Computed values

crystal; space group; case; theory; remark; result
MgNb2Ir3; P4/mmm, No. 123; -; DFT-PBEsol; -; frequency of the lowest Γ-point optical mode (negative values denote imaginary frequencies) 76.01 cm^-1
IrAg5; Cmmm, No. 65; -; DFT-r2SCAN; -; frequency of the lowest Γ-point optical mode (negative values denote imaginary frequencies) 95.17 cm^-1
tantalum tetratelluride; P4/mcc, No. 124; -; BEEF-vdW; -; frequency of the lowest Γ-point optical mode (negative values denote imaginary frequencies) 52.90 cm^-1
Fe3MnCo2; Cmmm, No. 65; -; DFT-PBEsol; doubtful; frequency of the lowest Γ-point optical mode (negative values denote imaginary frequencies) 196.6 cm^-1
lead dichloride; P21/m, No. 11; +0.5% (100) biaxial strain; SevenNet-l3i5 (machine-learned potential); -; frequency of the lowest Γ-point optical mode (negative values denote imaginary frequencies) 33.54 cm^-1
K2SnH6; P-3m1, No. 164; -; DFT-r2SCAN; -; "frequency of the lowest Γ-point optical mode (negative values denote imaginary frequencies) 97.67 cm^-1; average electronic part of the relative permittivity 3.350; direction-averaged n(0) 1.830"
Pb4ZnS5; I4, No. 79; -; DFT-PBEsol; -; frequency of the lowest Γ-point optical mode (negative values denote imaginary frequencies) -31.08 cm^-1
Cs2CuPbF6; Fm-3m; -; SevenNet-l3i5 (machine-learned potential); -; frequency of the lowest Γ-point optical mode (negative values denote imaginary frequencies) 65.05 cm^-1
selenium monosulfide; P1, No. 1; -; r2SCAN+D3(BJ); doubtful: it relaxed to a cell whose proportions differ from the given one's by over 8%; frequency of the lowest Γ-point optical mode (negative values denote imaginary frequencies) 64.93 cm^-1
CsTl2BiF6; R3; -; DFT-PBEsol; -; "frequency of the lowest Γ-point optical mode (negative values denote imaginary frequencies) 45.47 cm^-1; average electronic part of the relative permittivity 2.922; direction-averaged n(0) 1.709; birefringence (ne − no) -0.024"
Ag2SiS3; Cc, No. 9; -; DFT-HSE06; -; frequency of the lowest Γ-point optical mode (negative values denote imaginary frequencies) 27.26 cm^-1
K2ZnTe2; Ibam, No. 72; -; PET-OMAD-S (machine-learned potential); -; frequency of the lowest Γ-point optical mode (negative values denote imaginary frequencies) 46.49 cm^-1
ScFBrI; R3m; -; r2SCAN+D3(BJ); -; frequency of the lowest Γ-point optical mode (negative values denote imaginary frequencies) 80.92 cm^-1
Au2ZnSiS4; I-42m, No. 121; -; PET-OMAD-S (machine-learned potential); -; frequency of the lowest Γ-point optical mode (negative values denote imaginary frequencies) -27.22 cm^-1
NbIrCo2; P4/mmm; +0.8% biaxial strain in the (110) plane; PET-OMat-S (machine-learned potential); -; frequency of the lowest Γ-point optical mode (negative values denote imaginary frequencies) 134.4 cm^-1
Sc4As3Te; Cmmm, No. 65; -; DFT-HSE06; -; frequency of the lowest Γ-point optical mode (negative values denote imaginary frequencies) 92.51 cm^-1